Calculated properties

1. CdGeO3 (cadmium metagermanate) in R-3c, #167: MACE-MPA-0 (machine-learned potential) softest optical mode frequency at q = 0 (negative if unstable) 35.75 cm^-1
2. W2NbS5Te in P3m1, #156: GFN1-xTB (tight binding) softest optical mode frequency at q = 0 (negative if unstable) 19.67 cm^-1